DFT results

## NiIr2Zn4 in I4/mmm
DFT-r2SCAN results
DOS at E_F with SOC: 0.18 per eV per atom
cohesion energy calculated with SO coupling: 3.55 eV atom⁻¹

## AgAu2Ge in #225
DFT-r2SCAN results
DOS at E_F with SOC: 0.17 per eV per atom

## Cu3Ta4 in #191
DFT-r2SCAN results
DOS at E_F with SOC: 0.65 per eV per atom
cohesion energy calculated with SO coupling: 5.94 eV atom⁻¹

## Nb2Se8TaW in #44
r²SCAN+rVV10 results
DOS at E_F with SOC: 0.27 per eV per atom

## La4AgAu3 in Pmm2
DFT-r2SCAN results
DOS at E_F with SOC: 0.65 per eV per atom

## CoPt3 in P63/mmc
DFT-r2SCAN results
DOS at E_F with SOC: 1.10 per eV per atom
cohesion energy calculated with SO coupling: 5.06 eV atom⁻¹

## Bi2HfP2Zr3 in #156
DFT-r2SCAN results
DOS at E_F with SOC: 0.25 per eV per atom

## MgMnO6Pt in #163
DFT-r2SCAN results
DOS at E_F with SOC: 0.44 per eV per atom
cohesion energy calculated with SO coupling: 4.39 eV atom⁻¹